Q: What does r2SCAN meta-GGA give for neutral Vac_Zr in ferroelectric orthorhombic ZrO2 (24-atom cell)?
A: The average outward displacement of the defect's nearest neighbors is 0.219 Å and the maximum change in position of a host atom is 0.835 Å.

Task: estimate the r2SCAN+rVV10 result for a sheet of WMoO6 [Pmn21] (1 layer).
Answer: hole conductivity effective mass (directional harmonic mean) 1.154 m₀

Q: What does PET-MAD-S 1.6 (machine-learned potential) give for a (100)-oriented surface of orthorhombic TiPtSi2 [Pmn2_1] (6.1 Å film)?
A: The surface energy per unit area is 1.33 J m⁻².

Q: What does GGA-PBEsol give for a (100) film of LaGaO3 (about 8 Å thick, with Se for the outermost O)?
A: The electron affinity χ is 4.75 eV.